{"formula": "AuLaSTe", "sg": "R-3m", "xc": "SG4", "density of states within about 0.2 eV of the Fermi level [states/eV per atom]": 0.025}
{"formula": "Ir3Ru", "sg": "Pm-3m", "xc": "DFT-HSE06", "density of states within about 0.2 eV of the Fermi level [states/eV per atom]": 0.623}
{"formula": "LuNi4Ga2Al", "sg": "R-3m", "case": "+0.5% biaxial strain in the (10-10) plane", "xc": "DFT-PBEsol", "density of states within about 0.2 eV of the Fermi level [states/eV per atom]": 0.493, "energy relative to the unstrained cell [meV/atom]": 0.388, "mean in-plane stress, positive in tension [GPa]": 0.911}
{"formula": "W2SnSe4Te2", "sg": "P3m1", "xc": "rVV10", "density of states within about 0.2 eV of the Fermi level [states/eV per atom]": 0.247}